DFT results

According to optB88-vdW//rev-vdW-DF2, the reaction WCl5* + AlH3* → AlH3Cl* + WCl4* on W(110) (remark: the same calculation in rev-vdW-DF2 missed its lab check; the barrier may be far too high, as the path may not begin at the reactant's lowest pose; only an estimate, as no saddle converged) has an energy barrier measured from the isolated adsorbed reactants of 1.38 eV.
According to ωB97M-V//ωB97X-D3(BJ), Cl⁺ elimination from CFClBr⁺ in vacuum to yield CFBr (remark: not checked against measurements) has a ΔE of dissociation at 0 K of 7.53 eV.